Computed values

amorphous-phase InGaZnO4, O atom (bonded to 1 Ga and 2 Zn; 3.58 Å from the defect) at interstitial H (charge +1; as a hydroxyl; nearest metals Zn at 2.3 Å, Zn at 2.5 Å, In at 2.5 Å, In at 2.6 Å and In at 2.8 Å); r2SCAN (remark: such values missed their lab check; a learned potential made the glass); quadrupole coupling C_Q of ¹⁷O 4.60 MHz; field-gradient asymmetry η 0.39